Calculated properties

RhBe in Pm-3m | r2SCAN meta-GGA | bare conduction-electron plasma energy Ep: 8.81 eV | lowest-energy plasmon: 23.21 eV | plasmonic FOM (−Re ε/Im ε) at 633 nm: 1.7 | solar absorptance αs (opaque): 25 % | T_vis of a 10 nm film: 49 % | average interband contribution to Im(ε) in the 800–2500 nm range: 13
Li6AgBr8 in Fm-3m | r2SCAN meta-GGA | Ag magnetic moment: 0.29 Bohr magnetons
SrAg2SiF8 in P2/m | r2SCAN meta-GGA | effective mass of electrons: 0.61 mₑ
monoclinic MgPd₈P₂ in C2/m | r2SCAN meta-GGA | ε′(633 nm): -4.1 | imaginary part of the dielectric constant at a wavelength of 633 nm: 17
Zr6MoCo5 in Cmmm | r2SCAN meta-GGA | product of resistivity and electron mean free path along the least favourable axis: 14.9 ×10⁻¹⁶ Ω m² | transport spin polarization: 2 %
orthorhombic Ca₆Pd₅Au in Immm | r2SCAN meta-GGA | volume-specific absorption cross-section σ_abs/V of a small sphere in H₂O (400–700 nm): 38 μm²/μm³ | volume-specific absorption cross-section σ_abs/V of a small sphere in H₂O (700–1350 nm): 3.3 μm²/μm³
BaRh2Sn3 in Cmcm | r2SCAN meta-GGA | spectral reflectance R(λ) at 450 nm: 46 % | spectral reflectance R(λ) at 550 nm: 43 % | spectral reflectance R(λ) at 633 nm: 46 % | spectral reflectance R(λ) at 650 nm: 47 %
hexagonal Hf₂TlC in P6₃/mmc | r2SCAN meta-GGA | ⟨q_Bader⟩(Hf): 1.67 e | ⟨q_Bader⟩(Tl): -1.00 e | ⟨q_Bader⟩(C): -2.33 e
SnRuIrO6 in P42nm | r2SCAN shifted to the HSE06 gap | n(0): 3.11 | electronic dielectric constant: 9.69 | real refractive index (589 nm): 3.03 | long-wavelength birefringence: 0.136 | birefringence at a wavelength of 589 nm: 0.337 | photon energy at which the direct absorption coefficient reaches 1 μm⁻¹: 1.67 eV
monoclinic Ag₂Au₈In₃ in C2/m | r2SCAN meta-GGA | average QTAIM atomic volume of Ag: 16.2 Å^3 | average QTAIM atomic volume of Au: 20.7 Å^3 | average QTAIM atomic volume of In: 16.9 Å^3
monoclinic V₅Mo₂ in C2/m | r2SCAN meta-GGA | electric field gradient Vzz at Mo: -3.48 ×10²¹ V/m² | asymmetry parameter of the electric field gradient at Mo: 0.30 | magnitude of the Mo quadrupole coupling constant: 1.85 MHz | maximum molybdenum nuclear quadrupole resonance (NQR) frequency: 0.546 MHz
Te5Br2 in C2/c | r2SCAN+rVV10 | calculated band gap: 0.73 eV
monoclinic CoGa₂TeO₆ in C2/c | r2SCAN+U | occupation n_5s per Te atom: 1.5 | occupied Te 5s band centre relative to the VBM: -8.62 eV | occupation n_5p per Te atom: 1.8 | occupied Te 5p band centre relative to the VBM: -4.98 eV | occupation n_2p per O atom: 5.0 | occupied O 2p band centre relative to the VBM: -3.26 eV
triclinic Cu₂Mn(AsO₄)₂ in P-1 | r2SCAN+U | convex hull distance ΔE_hull: 32 meV/atom | volumetric mass density: 4.87 g/cm3
monoclinic Eu₅Rh₂ in C2/c | r2SCAN meta-GGA | Rh magnetic moment: -0.30 Bohr magnetons
Rh7Pt4Ga in P-1 | r2SCAN meta-GGA | occupation n_4d per Rh atom: 8.2 | rhodium 4d band centre (filled states only, Fermi level at zero): -2.89 eV | occupation n_5d per Pt atom: 8.9 | platinum 5d band centre (filled states only, Fermi level at zero): -3.79 eV | occupation n_4s per Ga atom: 1.1 | gallium 4s band centre (filled states only, Fermi level at zero): -7.70 eV
trigonal Sr₃AlTi₂O₉ in P-3m1 | r2SCAN meta-GGA | ε2 at 3 eV excluding the intraband (Drude) term: 0.04 | ε2 at 5 eV excluding the intraband (Drude) term: 5.0
Sr3Ru4Ga4 in I-43m | r2SCAN meta-GGA | 4d-projected local density of states at the Fermi level per eV per strontium atom: 0.16 | 4d-projected local density of states at the Fermi level per eV per ruthenium atom: 0.52 | 4s-projected local density of states at the Fermi level per eV per gallium atom: 0.013 | 4p-projected local density of states at the Fermi level per eV per gallium atom: 0.15
KHf2N3 in Cmcm | r2SCAN meta-GGA | average QTAIM atomic volume of K: 17.4 Å^3 | average QTAIM atomic volume of Hf: 12.1 Å^3 | average QTAIM atomic volume of N: 17.4 Å^3
monoclinic AgSn in P2₁/m | r2SCAN meta-GGA | bare plasma frequency ωpl: 7.61 eV | rms electron group velocity at EF: 11.6 ×10⁵ m/s | ρλ: 10.4 ×10⁻¹⁶ Ω m² | minimum plasma frequency: 6.79 eV | maximum plasma frequency: 8.70 eV | electrical resistivity times electron mean free path (ρ·λ) for transport along the best axis: 8.19 ×10⁻¹⁶ Ω m²
BAsO3 in P-1 | r2SCAN+rVV10 | second-order elastic constant C44: 12.7 GPa | second-order elastic constant C55: 13.9 GPa | second-order elastic constant C66: 14.5 GPa | second-order elastic constant C14: 0.6 GPa | second-order elastic constant C15: 1.6 GPa | second-order elastic constant C16: -6.2 GPa
orthorhombic Ra₂SrBi₂ in Cmc2₁ | r2SCAN+rVV10 | ⟨q_Bader⟩(Ra): 1.29 e | ⟨q_Bader⟩(Sr): 1.31 e | ⟨q_Bader⟩(Bi): -1.94 e
cubic NiRuP in F-43m, 99Ru Mössbauer spectroscopy | r2SCAN meta-GGA | δIS (Ru, rel. to Ru metal): -0.38 mm/s | Ru Mössbauer quadrupole coupling constant e²qQ: 0.00 mm/s
tetragonal SrZrBi in P4/nmm | r2SCAN+rVV10 | occupation n_4d per Zr atom: 3.2 | zirconium 4d band centre (filled states only, Fermi level at zero): -1.22 eV | occupation n_6s per Bi atom: 1.7 | bismuth 6s band centre (filled states only, Fermi level at zero): -11.27 eV | occupation n_6p per Bi atom: 4.3 | bismuth 6p band centre (filled states only, Fermi level at zero): -2.87 eV
rhombohedral MgAu₃Zn₃ in R-3 | r2SCAN meta-GGA | magnitude of the Zn quadrupole coupling constant: 15.8 MHz | maximum zinc nuclear quadrupole resonance (NQR) frequency: 4.63 MHz
Ca4RuZn in C2/c | r2SCAN meta-GGA | L* (CIELAB colour): 83 | CIELAB a*: -1 | colour coordinate b*: 8 | C* (CIELAB color): 8
rhombohedral ordered K₀.₅Na₀.₅PaO₃ in R3 | r2SCAN meta-GGA | electron mass m* in the basal (ab) plane: 12 mₑ | electron mass parallel to the c-axis: 9.5 mₑ
CuAgAuGa in F-43m | r2SCAN meta-GGA | volume-specific absorption cross-section σ_abs/V of a small sphere in H₂O (400–700 nm): 25 μm²/μm³ | volume-specific absorption cross-section σ_abs/V of a small sphere in H₂O (700–1350 nm): 1.0 μm²/μm³
C4H7N5O in P-1 | r2SCAN+rVV10 | energy offset between the first and second valence bands: 0.14 eV
tetragonal ordered YMg₀.₅Zn₁.₅Pt₂ in P-4m2 | r2SCAN meta-GGA | ε2 at 0.5 eV excluding the intraband (Drude) term: 56 | ε2 at 0.75 eV excluding the intraband (Drude) term: 55 | ε2 at 1 eV excluding the intraband (Drude) term: 28 | ε2 at 1.25 eV excluding the intraband (Drude) term: 19 | ε2 at 1.5 eV excluding the intraband (Drude) term: 18 | ε2 at 2 eV excluding the intraband (Drude) term: 18
hexagonal K₃Rh₂Cl₉ in P6₃/mmc | r2SCAN + spin-orbit coupling | valence-band spin splitting: 0.00 meV | valence-band spin-splitting strength αv: 0.00 eV Å | conduction band spin-splitting energy: 0.00 meV | coefficient α of the linear-in-k spin splitting in the conduction band: 0.00 eV Å
hexagonal Ho₅NiPb₃ in P6₃/mcm | r2SCAN meta-GGA | occupation n_6p per Pb atom: 3.1 | lead 6p band centre (filled states only, Fermi level at zero): -2.22 eV